First-principles data

With LDA (VWN), we obtain for Rh2Sb (space group P63/mmc) a density of states N(E) averaged over approximately EF ± 0.2 eV of 0.974 states/eV per atom.
Calculations on Sc2YN3 (space group P21/m) with r2SCAN yield an average nearest-neighbor distance at the 6-coordinate Y site of 2.379 angstrom.
Calculations on Ti3TaSi2 (titanium tantalum silicide) (space group Cmmm) with r2SCAN yield a total EPC strength λ of 0.475 and an electron mean free path at room temperature of 3.068 nm.
Calculations on Y2CuO2 (space group I4/mmm) (on the lattice of Y2AuO2) with HSE06 yield a density of states N(E) averaged over approximately EF ± 0.2 eV of 0.164 states/eV per atom.